Computed values

- Li2CdSiS2Te2 (Fmm2): r2SCAN+D3(BJ) hole mass (harmonic mean over directions) 0.629 m_e, highest zone-centre vibration of the computed cell 473.1 cm⁻¹
- Li5InO4 (C2/m): r2SCAN meta-GGA (remark: doubtful) hole mass (harmonic mean over directions) 1.058 m_e
- Sr3Sc2O5Te (P4/mmm): N12 (remark: doubtful) hole mass (harmonic mean over directions) 0.623 m_e
- SrZrO2Se (P4mm): WC (remark: doubtful) hole mass (harmonic mean over directions) 0.925 m_e
- SrInO6I (P312): r2SCAN+D3(BJ)-ATM hole mass (harmonic mean over directions) 4.682 m_e
- Nb2MoO8 (Cm): PBEsol+U hole mass (harmonic mean over directions) 1.999 m_e
- Cs3KRb2Au3I3 (Cm): MS-B86bl (remark: doubtful) hole mass (harmonic mean over directions) 8.248 m_e
- Cd2HgSSe2 (P3m1): r2SCAN meta-GGA hole mass (harmonic mean over directions) 0.131 m_e